* TlFeBr3 (Amm2, orthorhombic): PBE heat of formation -0.61 eV atom⁻¹
* GaSe3S3Cl3 (P-1): r2SCAN+D4 D_calc 2.87 g/cc